Mg2NiZn2 (space group C2/c) | DFT-r2SCAN | volume: 16 Å³ per atom
MnVO4 (space group C2/m, monoclinic) | r2SCAN+U | electron effective mass: 1.10 electron masses
Rb3Gd(PO4)2 (space group P-3m1, trigonal) | DFT-r2SCAN | magnetic moment: 0.5 μB per atom
TlCuThSe3 (space group Cmcm, orthorhombic) | r2SCAN+rVV10 | nearest neighbours (Cu–Se): 2.44 Å | nearest neighbours (Th–Se): 2.89 Å | nearest neighbours (Tl–Se): 3.32 Å